First-principles data

Task: estimate the PBE result for SiC$_{7}$ in P-43m (+1.6% isotropic strain within the (001) plane).
Answer: softest optical mode frequency at q = 0 (negative if unstable) 521.3 cm^-1

Q: What does r2SCAN+D3(BJ) give for LiKTe in P4/nmm (remark: doubtful)?
A: The directionally averaged hole effective mass (harmonic mean) is 0.694 m_0.

Q: What does PET-OMat-S (machine-learned potential) give for rock-salt VC in Fm-3m (+1% biaxial strain in the (001) plane)?
A: The E$_{strain}$ is 3.728 meV per atom and the avg. in-plane stress (+ = tension) is 6.553 GPa.

Q: What does revPBE give for MoNbSSe$_{3}$ in P3m1?
A: The density of states N(E) averaged over approximately E$_{F}$ ± 0.2 eV is 0.486 states/eV per atom.